DFT results

V2WSi6 (space group C222, No. 21), Va_{W}^×, 36-atom cell, from the pure elements
functional: DFT-PBEsol
formation energy: 2.90 eV

Cs2RbGaF6 (space group Fm-3m), neutral Rb-on-Cs antisite, 40-atom cell, from the pure elements
functional: r2SCAN+D3(BJ)
formation energy: 0.22 eV

Rb2NbO3F (100) surface (space group I4mm, No. 107), 10.0 Å film
functional: GAM
ionization potential: 3.44 eV

ScMn4P2 (100) surface (space group P42/mnm, No. 136), 13.5 Å film
functional: DFT-PBEsol
remark: doubtful
work function: 4.86 eV